| Formula | Symmetry | System | measured | Theory | Remark | Result |
|---|---|---|---|---|---|---|
| tetragonal NaLiGa$_{2}$Te$_{4}$(100) surface | I$\bar{4}$ | 13.5 Å thick layer | - | r²SCAN | - | valence band maximum below the vacuum level 5.54 eV |
| orthorhombic ScInAlN$_{3}$ | Imm2 | - | - | GGA-PBEsol | - | calculated band gap 1.86 eV |
| YScAl2O6 | R32 | - | - | revPBE | - | hole conductivity effective mass (directional harmonic mean) 0.956 m_0 |
| TiNbO4 | P-421m | - | - | HSE | - | total magnetic moment per atom 0.17 Bohr magnetons per atom |
| wurtzite MgTe | P63mc | - | band gap 3.49 eV (β, wurtzite, direct) | HSE | - | calculated widest gap in the density of states around E$_{F}$ 3.290 eV; calculated E$_{gap}$ (HOMO-LUMO) 3.290 eV |
| orthorhombic Pb$_{2}$HfTiO$_{6}$ | Pmm2 | Nb substituting for Ti, 1 out of 4 | - | r2SCAN+rVV10 | - | total spin moment m$_{s}$ of the cell 1 μB; largest local magnetic moment (spin contribution) 0.162 μB |
| tetragonal Ba$_{5}$SrPbSnO$_{2}$ | P4/mmm | - | - | SevenNet-0+D3(BJ) (machine-learned potential) | - | single-crystal elastic constant C44 19.64 GPa; maximum zone-centre vibrational frequency of the computational cell 302.5 cm-1; excess enthalpy over a mechanical mixture of P4/mmm Sr$_{6}$PbSnO$_{2}$ and P4/mmm Ba$_{6}$PbSnO$_{2}$ -0.058 meV atom⁻¹; Poisson's ratio from the Hill-averaged bulk and shear moduli 0.318; longitudinal wave speed c$_{L}$ in a polycrystal 3.371 km s⁻¹; polycrystalline shear wave velocity 1.740 km s⁻¹ |
| HfO2 | Pbca | (001) surface, 15.1 Å film | - | GGA-PBEsol | - | surface energy 1.85 J m⁻² |
| tetragonal PrFe$_{2}$GaSb(100) surface | I4mm | 6.1 Å thick layer | - | LDA | doubtful | average nearest-neighbour interatomic distance 2.407 Å; slab thickness between the outermost nuclei 5.005 Å; shortest interatomic contact 2.122 Å |
| trigonal AuCuSn$_{2}$ | P$\bar{3}$m1 | - | - | PET-MAD-S 1.6 (machine-learned potential) | - | lowest zone-center optical phonon frequency (negative if imaginary) 69.66 cm-1 |
| ScInAl2O6 | R3 | - | - | MACE-MPA-0 (machine-learned potential) | - | compression modulus 189 GPa |
| rhombohedral MgZnSi$_{2}$O$_{6}$ | R3 | Sb substituting for Si (site 1 of 2), 1 out of 8 | - | LDA | doubtful | substitution energy E$_{sub}$ 6.58 eV |
| tetragonal TiSnO$_{4}$(100) surface | I$\bar{4}$m2 | 3.9 Å thick layer | - | PBEsol+U | - | electron affinity χ 5.00 eV |
| monoclinic RuPdGe$_{2}$ | P2$_{1}$ | - | - | PET-OMat-S (machine-learned potential) | - | volume 15.0 Å^3/atom |
| rhombohedral MoW$_{2}$N$_{3}$ | R32 | Ta substituting for W, 12.5% Ta doping | - | r²SCAN | - | electronic density of states near the Fermi level (within about 0.4 eV) 0.509 states/eV per atom |
| Ti2CN | R-3m | neutral C-on-N antisite, 28-atom cell | - | LDA | - | average outward breathing displacement of the defect's nearest neighbours -0.002 Å; maximum host-atom displacement 0.009 Å |
| monoclinic La$_{4}$S$_{5}$O | Cm | - | - | GGA-PBE | - | polycrystalline shear wave velocity 2.239 km s⁻¹; elastic Debye temperature θ$_{D}$ 253.2 K |
| SbBr3 | C2/m | sheet, 2 layers | - | PBE+D3(BJ) | - | energy of cleavage 0.18 J m⁻² |
| Sr2CuO3 | Immm | neutral Sr vacancy, 30-atom cell | - | GGA-PBE | - | electronic density of states near the Fermi level (within about 0.4 eV) 0.172 states/eV per atom |
| w-BN(11$\bar{2}$0) surface | P6$_{3}$mc | 5.1 Å thick layer | BN (cubic, F-43m): electron affinity -0.3 eV | GGA-PBE | - | electron affinity χ 2.63 eV |
| rhombohedral LaYAl$_{2}$O$_{6}$ | R32 | - | - | HSE06@PBE | - | calculated widest gap in the density of states around E$_{F}$ 6.688 eV; calculated E$_{gap}$ (HOMO-LUMO) 6.688 eV |
| CrB-type VB | Cmcm | - | formation enthalpy -33.1 kcal/mol (298 K) | LDA | doubtful: it includes the strain energy of another functional's geometry | E$_{f}$ -0.88 eV/atom |
| WMoS2Se2 | Cm | sheet, 5 layers | - | LDA | doubtful | m$_{e}$* 0.50 m_0 |
| orthorhombic Pt$_{3}$Ge$_{2}$(100) surface | Cmcm | 5.3 Å thick layer | - | GGA-PBE | - | workfunction 5.06 eV |